Simulation summary

Formula, Symmetry, System, Functional, "Calculated direct gap Eg,dir [eV]"
TiPtS4, P2/m, at 1.5 GPa, PBE+rVV10L, 0.395
trigonal ordered Na₀.₇₅Li₀.₂₅S, P3m1, +1% (0001) biaxial strain, PBEsol+D3(BJ), 1.197